Simulation summary

HISS predicts that Re on Hf's site in monoclinic HfO2 (space group P21/c) (net spin 3 μB at charge 0 and 2 μB at charge -1) (remark: such values missed their lab check) has a relaxation energy (charge 0, from the geometry of charge -1) of 0.93 eV, a Huang Rhys factor (charge 0, from the geometry of charge -1) of 16, an effective phonon energy (charge 0, along the 0/-1 configuration coordinate) of 50 meV, a relaxation energy (charge -1, from the geometry of charge 0) of 0.90 eV, a Huang Rhys factor (charge -1, from the geometry of charge 0) of 16 and an effective phonon energy (charge -1, along the 0/-1 configuration coordinate) of 48 meV.
r2SCAN+rVV10 gives the reaction O-H* + HfCp(OMe)3 → O-Hf(OMe)3* + CpH (HfCp(OMe)3 = (cyclopentadienyl)trimethoxohafnium) on a-Al2O3 with a surface OH coverage of 7.2 per nm² (surface cell area 1.11 nm²) (remark: not checked against measurements; one patch of a glass that a learned potential made; other bonds change too; the slab has a lower form) a reaction energy (from the separated reactants to the adsorbed products) of -2.79 eV, a reaction energy (from the separated reactants to the separated products) of -2.13 eV and a desorption energy of the gaseous product of 0.66 eV.
r2SCAN+rVV10 predicts that the reaction Mo(NtBu)2(NMe2)2 → Mo(NtBu)2(NMe2)* + NMe2* (Mo(NtBu)2(NMe2)2 = bis(tert-butylimido)bis(dimethylamido)molybdenum) at a full inhibitor layer of trimethoxy(propyl)silane (bound by Si(nPr)(OMe)3 → SiC5H13O2* + CH2O* + ½ H2; 2.0 per nm²) on clean (110) facet of Mo (surface cell area 1.54 nm²) (remark: not checked against measurements; a product has no bond to the surface, and might desorb; the inhibitors move aside, over an unknown barrier) has a reaction energy (from the separated reactants to the adsorbed products) of 0.60 eV.
r2SCAN+rVV10 gives layered hexagonal ZnO alloyed with Cd (8.33% of the cation sublattice), flat layers imposed (zero stress, one Zn44Cd4O48 special quasirandom structure (SQS)) a mean Bader charge of Zn of 1.31 e, a mean Bader charge of Cd of 1.23 e and a mean Bader charge of O of -1.30 e.
ωB97X-D3(BJ) predicts that gaseous WSCl2⁺ (doublet, cation of: dichlorosulfidotungsten) has a Hirshfeld charge on the W atom of 0.71 e, a Hirshfeld charge on the S atom of 0.12 e, a Hirshfeld charge on each Cl atom of 0.08 e, a Hirshfeld spin population on the W atom of 1.04, a Hirshfeld spin population on the S atom of -0.07 and a Hirshfeld spin population on each Cl atom of 0.01.
r2SCAN+rVV10 gives the etch step *La + *OH + HBr(g) → *La-Br + H2O(g) (HBr turning OH into H2O) on hydroxylated hexagonal La2O3(0001), with 10.0 OH per nm² (1.20 nm² supercell) (remark: the saddle covers only a later part of the step; the saddle may be that of another motion; the surface has many forms, and lower ones may exist; the surface is metastable, as it has a lower form) a zero-point correction to the activation barrier (from the start of the path) of 0.00 eV and a zero-point correction to the transition-state energy (relative to the separated reactants) of 0.17 eV.
ωB97M-V//ωB97X-D3(BJ) gives the gas-phase dissociation SiMe(NCO)⁺ → SiMe + NCO⁺ (remark: not checked against measurements) a dissociation energy at 0 K of 8.24 eV.
DD-PBE0 on HSE06 geometries gives P_Si–P_Si in beta-Si3N4 (charge +1, spin 1/2, about C1 symmetry, nucleus: Si with 4 N at 1.72 to 1.76 Å, 3.02 Å from the atom with the most spin) (remark: this charge is never the stable one) a net spin on the atom (in its Voronoi cell) of 0.008 electrons.